DFT results

C8H24As6BiN2RbS12 (No. 148); r²SCAN+rVV10; mean on site force constant (Rb): 23 N/m; mean on site force constant (Bi): 104 N/m; mean on site force constant (C): 862 N/m; mean on site force constant (As): 180 N/m; mean on site force constant (N): 811 N/m; mean on site force constant (H): 231 N/m